DFT results

## exchange reaction Mo(CH2CHCH2)4(g) + SiH2Cl2(g) → Mo(CH2CHCH2)3Cl(g) + SiH2ClCH2CHCH2(g)
ωB97X-D3(BJ) results
distance between the Mo and C atoms of the reacting bond in the first reactant: 2.29 Å
Mayer bond order (MBO) of the reactive Mo–C bond in the first reactant: 1.93
q_Hirshfeld(Mo) in the first reactant: 0.48 e
length of the reacting Si–Cl bond in the second reactant: 2.04 Å
Mayer bond index for the Si-Cl bond that reacts in the second reactant: 1.18
Hirshfeld charge on Si in the second reactant: 0.35 e

## gas-phase reaction MoH2Cp2 + Si(OCH3)(OSiH3)3 → MoH2(CH3O)Cp + Si(OSiH3)3(cyclo[CHCHCHCHCH]), second reactant: a molecular model of a methoxy group; surface modeled: silica
ωB97X-D3(BJ) results
distance between the Mo and C atoms of the reacting bond in the first reactant: 2.22 Å
Mayer bond order (MBO) of the reactive Mo–C bond in the first reactant: 2.41
q_Hirshfeld(Mo) in the first reactant: 0.35 e
length of the reacting Si–O bond in the second reactant: 1.62 Å
Mayer bond index for the Si-O bond that reacts in the second reactant: 1.24
Hirshfeld partial charge on Si at the reaction site of the second reactant: 0.6 e

## exchange reaction MoOCl4(g) + Ga(CH3)3(g) → MoO(CH3)Cl3(g) + Ga(CH3)2Cl(g)
ωB97X-D3(BJ) results
length of the newly formed Mo–C bond in the first product: 2.16 Å
MBO of the newly formed Mo–C bond in product 1: 1.03
first product's Hirshfeld charge on molybdenum: 0.81 e
r_Ga–Cl (new bond in product 2): 2.17 Å
Mayer bond order (MBO) of the newly formed Ga–Cl bond in the second product: 1.04
Hirshfeld charge at the Ga center of the second product: 0.53 e

## transition state for conversion of Mo(CH2CHCH2)4 and CH3OH into Mo(CH2CHCH2)3(CH3O) and CH3CHCH2 by homogeneous vapor-phase protonolysis, reaction path with spin multiplicity 1
ωB97X-D3(BJ) results
distance between the Mo and C atoms of the bond being broken: 2.58 Å
Mayer bond order of the breaking Mo–C bond: 0.73
distance between the H and O atoms of the bond being broken: 1.25 Å
Mayer bond order of the breaking H–O bond: 0.37
incipient Mo–O bond distance: 2.18 Å
forming-bond Mo-O Mayer BO: 0.39